{"compound": "aluminum nitride", "system": "W atom occupying an Al lattice site, charge +2, spin 1/2, about Cs symmetry, nucleus: Al with 4 N at 1.86 to 1.94 Å, 3.08 Å from the atom with the most spin", "method": "PBEsol on HSE06 geometries", "quadrupole coupling constant C_Q(²⁷Al) [MHz]": 8.32, "Voronoi spin population of the atom [electrons]": 0.013}